Calculated properties

r²SCAN+rVV10 predicts that K2Hg3Sn2S8 [Aea2] has an average Bader volume of K of 20.9 Å³, an average Bader volume of Hg of 25.1 Å³, an average Bader volume of Sn of 17.6 Å³ and an average Bader volume of S of 31.1 Å³.
r²SCAN gives rhombohedral PtCa3O6 [R-3, no. 148] an elastic stiffness constant C15 of 6.6 GPa.
r²SCAN+U gives tetragonal Mn3Cs4F10 [I4/mmm, no. 139] an electron occupation of the 5p subshell per cesium atom of 5.9, a barycentre of the filled part of the Cs 5p band referenced to the valence band edge Ev of -6.79 eV, an electron occupation of the 3d subshell per manganese atom of 5.1, a barycentre of the filled part of the Mn 3d band referenced to the valence band edge Ev of -1.70 eV, an electron occupation of the 2p subshell per fluorine atom of 5.8 and a barycentre of the filled part of the F 2p band referenced to the valence band edge Ev of -3.48 eV.
r²SCAN predicts that CaH4P2O8 [P-1] has an electron density-of-states effective mass of 0.55 m_0, an effective density of states in the conduction band at room temperature of 1e+19 per cm³, an E_CB2 − E_CB1 of 1.62 eV, an effective mass of holes of 33 m_0, a valence-band density-of-states effective mass of 20 m_0 and a valence band effective density of states Nv at room temperature of 2.3e+21 per cm³.
r²SCAN predicts that orthorhombic In5Pd3Ca2 [Cmc21, no. 36] has a Ca-3d N(EF) per eV per Ca atom of 0.37, a Pd-4d N(EF) per eV per Pd atom of 0.21, an In-5s N(EF) per eV per In atom of 0.074 and an In-5p N(EF) per eV per In atom of 0.51.
r²SCAN gives orthorhombic MoSrO4 [Cmcm, no. 63] an average Bader volume of Sr of 17.0 Å³, an average Bader volume of Mo of 10.9 Å³ and an average Bader volume of O of 17.9 Å³.
r²SCAN+rVV10 gives orthorhombic Nd2Te3 [Pnma, no. 62] an average Bader charge of Nd of 1.73 e and an average Bader charge of Te of -1.15 e.
In the lab, Ge2S3I2 (trigonal) shows a density of 3.54 g/cm³ (calculated from X-ray cell). r²SCAN+rVV10 predicts that trigonal Ge2S3I2 [P-3, no. 147] has an E_above_hull of 7 meV per atom, an atomization energy per atom of 3.25 eV/atom, a crystal density of 3.60 g/cm^3 and a spin-orbit-corrected formation energy per atom of -0.352 eV/atom.
r²SCAN predicts that Pd6CuAs [I4/mmm] has an interband contribution to ε2 at 0.5 eV of 82, an interband contribution to ε2 at 0.75 eV of 54, an interband contribution to ε2 at 1 eV of 32, an interband contribution to ε2 at 1.25 eV of 27, an interband contribution to ε2 at 1.5 eV of 23 and an interband contribution to ε2 at 2 eV of 18.
r²SCAN predicts that orthorhombic IrMg4La [Pmma, no. 51] has an average volume per atom of 23 Å³ per atom.
r²SCAN predicts that trigonal V2PdBaO8 [P-3, no. 147] has an elastic stiffness constant C15 of -0.6 GPa.
r²SCAN predicts that orthorhombic Al10Fe2Sc [Cmcm, no. 63] has an electric field gradient Vzz at Sc of 0.86 ×10²¹ V/m², a ηQ(Sc) of 0.67, a magnitude of e²qQ/h at the Sc site of 4.56 MHz, a frequency of the uppermost Sc NQR line of 0.931 MHz, an electric field gradient Vzz at Fe of -0.83 ×10²¹ V/m² and a ηQ(Fe) of 0.57.